Calculated properties

RPBE//rev-vdW-DF2 gives the surface reaction CH3OH_ads → CH2OH_ads + H_ads on Mo(110) with 10.7 × 10¹⁴ cm⁻² of preadsorbed O (in-plane cell area 1.12 nm²) (remark: the layer rearranges into a lower form than its reference; the layer has a lower arrangement that the search missed) an E_a of the reverse step, with the products adsorbed apart as the reference of 1.00 eV. LAK on r2SCAN geometries gives an O atom (bonded to 2 In and 1 Ga; 3.47 Å from the defect) at interstitial H (charge -1; as a hydroxyl; nearest metals In at 2.8 Å, In at 2.9 Å, Ga at 2.9 Å, In at 3.0 Å and In at 3.1 Å) in amorphous indium-gallium oxide (2:1 In:Ga) (remark: such values missed their lab check; a learned potential made the glass; metals trap two of the electrons, and in HSE06 such forms are almost never as stable as charge +1; includes a lasting rearrangement of the glass) a ¹⁷O C_Q of 2.65 MHz. r2SCAN+rVV10 gives one Nb atom on free-standing monolayer 1H-WS2 with a vacancy of one W and all its six S neighbours (where it lands, in a periodic sheet of 74 atoms) a highest occupied level relative to vacuum on the atom side of -5.72 eV and a lowest unoccupied level relative to vacuum on the atom side of -5.24 eV. LDA predicts that polar orthorhombic HfO2 (space group Pca2_1) with 9.38% of the cations replaced by Al and 9.38% by V (zero stress, one Hf26Al3V3O64 special quasirandom structure (SQS)) (remark: linear only in small fields) has a ⟨ε^S⟩, static relative permittivity of 31.2, a κ along the long axis a (static, fixed strain) of 29.1, a strain-clamped static dielectric constant ε_bb of 30.1 and a static dielectric tensor component ε_33 at fixed strain, with 3 along the polar axis c of 34.6. PBEsol on r2SCAN geometries gives dissolved Ti in ScAl intermetallic [Pm-3m, #221] (element-rich limits at μ_i = μ_i(pure element) or where a vacancy formation energy reaches zero, other compounds neglected) (remark: the same calculation in r2SCAN missed its lab check; this route is in doubt) an activation energy for Sc-vacancy-mediated diffusion at equilibrium under Sc-rich conditions, referenced to the most stable site of 3.88 eV, an equilibrium activation energy for diffusion by the Al vacancy mechanism, relative to its most stable site (Sc-rich limit) of 3.41 eV, an equilibrium activation energy for diffusion by the Sc vacancy mechanism, relative to its most stable site (Al-rich limit) of 2.06 eV and an activation energy for Al-vacancy-mediated diffusion at equilibrium under Al-rich conditions, referenced to the most stable site of 5.33 eV. r2SCAN gives interstitial N at the coincidence interface of Al3Sc(111) with N-terminated wurtzite AlN(000-1) (one solute per 1.16 nm² of interface, lattice-matched at 4:13 surface cells with a 13.9° twist, mismatch strain of 3.2% and 3.2% taken up by AlN) (remark: not checked against measurements; an idealized interface, with no sites tried inside the AlN; the fracture surfaces are metastable; the conductor would break within itself first; includes a transfer of charge that parted faces wouldn't have) a fracture-surface segregation energy of an interstitial solute relative to bulk Al3Sc, solute on the AlN side (negative if bound) of 0.34 eV. r2SCAN ΔSCF on r2SCAN+rVV10 geometries predicts that a surface Co atom (bonded to 9 Co, and to W of the adsorbate; 0.2 Å below the adsorbate-free surface's top heavy atom) beside intact adsorbed WF6 on bare Co(0001) slab (1.19 nm⁻² coverage) (remark: its lab check passed, but had no case like this; partly dissociated, with a bond stretched by over 18%; about the mean of a spin-split line) has a Co 2p3/2 binding energy shift relative to the substrate peak of 0.06 eV, an initial-state contribution to the substrate-referenced cobalt 2p3/2 binding-energy shift of 0.07 eV and a final-state term of ΔE_B(Co 2p3/2) relative to the substrate peak of -0.01 eV. r2SCAN predicts that Bi at the Si position in dipalladium silicide [P-62m, #189] (most favorable crystallographically distinct site) has a Bi Bader charge of 0.55 e, a Bi magnetic moment of 0 μ_B, an Ω_rel of 15.3 Å³ and a minimum Bi-Pd distance of 2.61 Å. optB86b-vdW gives SnSSe (Se-Sn-S upward) on ZrS2, AbC CaB stacked heterobilayer (sites labeled bottom to top, uppercase for anions and lowercase for cations, strained to the same lattice parameter) (remark: not checked against measurements; sensitive to the choice of valence shells) an energy difference ΔE from the AbC AbC configuration of 72.64 meV per unit cell and an interlayer gap Δz between the interfacial atomic planes of 3.562 Å. r2SCAN molecular dynamics gives the recoil ejection of AlBr from the surface of initially clean Al(110) with 4.4 Br atoms added per nm² (kick along the outward normal to the group AlBr as a whole with ligands that it shared with its neighbours, which has 7 Al-Al and 1 Br-Al bonds to the surface and whose Al lies 2.40 Å below the highest atom, 0.90 nm² cell at 0 K) (remark: not checked against measurements) an estimated outward kinetic energy of the ejected AlBr after a recoil of 2.917 eV of 0.08 eV, an estimated outward kinetic energy of the ejected AlBr after a recoil of 3.263 eV of 0.36 eV and an estimated outward kinetic energy of the ejected AlBr after a recoil of 4.011 eV of 1.00 eV. PBEsol on HSE06 geometries gives an O vacancy with added 2 H (charge 0; at the interface; nearest its centre are Si at 1.2 Å, H at 1.5 Å and O at 1.5 Å) in a stack of HfO2 on Si(001) (remark: atoms' shifts narrowly missed their lab check; one small model of the interface) a defect-induced ΔE_B(O 1s) (initial state, one atom 4.6 Å from the defect center, lower of 2 distinct values there) of -0.08 eV, a defect-induced O 1s core-level binding energy shift (initial-state approximation, single atom at 4.6 Å from the defect centre, higher-valued of 2 groups there) of 0.03 eV, a Si 2p ΔBE due to the defect (initial state, single atom, r = 5.2 Å from the defect centre) of 0.01 eV, a Si 2p ΔBE due to the defect (initial state, single atom, r = 5.4 Å from the defect centre) of 0.01 eV and a Si 2p ΔBE due to the defect (initial state, single atom, r = 5.5 Å from the defect centre) of 0.01 eV. r2SCAN predicts that a Si interstitial in elemental silicon-I (net magnetization 1 μB (q = +1), 0 μB (q = 0), metastable geometry for q = 0) (remark: one charge is never the lowest (negative U); this method missed its lab check) has a charge-state transition level (+1/0) referenced to the VBM of 0.46 eV and a charge-state transition level (+1/0) under the CBM of 0.32 eV. r2SCAN ΔSCF on r2SCAN+rVV10 geometries predicts that a surface O atom (bonded to H and Hf; accepting an H bond from N; level with the adsorbate-free surface's top heavy atom) beside reacted Zr(NMe2)4 (turned into C8H26N4Zr (with H2 from the slab, on O)) on hydroxylated m-HfO2(-111) with 2.3 terminal OH, 2.3 bridging OH and 2.3 H2O per nm² (0.76 nm⁻² coverage) (remark: its lab check passed, but had no case like this; other products may be lower) has an O 1s binding energy (referenced to the vacuum level of the adsorbate-free surface, calibrated to one measured line) of 535.52 eV, an O 1s binding energy shift relative to the substrate peak of 0.78 eV, an initial-state contribution to the substrate-referenced oxygen 1s binding-energy shift of -0.18 eV and a final-state term of ΔE_B(O 1s) relative to the substrate peak of 0.96 eV. PBEsol on r2SCAN+rVV10 geometries predicts that a (001)-oriented polar orthorhombic Hf0.5Zr0.5O2 film (space group Pca2_1) between two short-circuited RuAl(110) electrodes (N = 8 cation planes, ordered alloy, CsCl-type RuAl electrodes strained to the film, abrupt, single domain, P zero in cubic fluorite, 1/2 extra H per outermost cation at the top interface, P pointing toward the bottom interface) (remark: not checked against measurements) has a Φ_n(top interface) − Φ_n(stoichiometric top interface) of -0.09 eV. r2SCAN+rVV10 gives the etch step *Zr + *OH + HF(g) + NH3(g) → *Zr-F + H2O(g) + NH3(g) (HF turning OH into H2O, with NH3 as the proton's relay) on hydroxylated m-ZrO2(001), bridging OH 7.5 nm⁻² (simulation cell of 1.07 nm²) (remark: not checked against measurements; other bonds change too) a reaction energy from separated reactants to separated products at the most favorable site found of -0.49 eV. HSE06 ΔSCF on r2SCAN+rVV10 geometries predicts that an O atom (in C3H10AlN2O; bonded to C and Al; accepting 2 H bonds from N) of the adsorbed product of the step N-AlMe(OiPr)* + N2H4 → N-Al(OiPr)(NHNH2)* + CH4 (earlier: AlMe2(OiPr) monomer binds at N-H and loses Me as CH4) on AlN(10-10) with one NH2 on each surface Al atom and one H on each surface N atom (1.08 nm⁻² coverage) (remark: its lab check passed, but had no case like this; the product may have lower forms) has an O 1s binding energy (referenced to the vacuum level of the adsorbate-free surface, calibrated to one measured line) of 535.13 eV.